Computed values

Calculations on a sheet of SnGeSe2 (Pmc21) (3 layers) with HSE06@PBE yield a calculated band gap of 1.03 eV.
With DFT (PBE), we obtain for Vac_Si^{×} (site 4 of 5) in ordered Si0.5Ge0.5 (Imm2, no. 44) (supercell of 30 atoms, under germanium-rich conditions) (remark: doubtful: it includes the strain energy of another functional's geometry) a formation energy of 2.76 eV.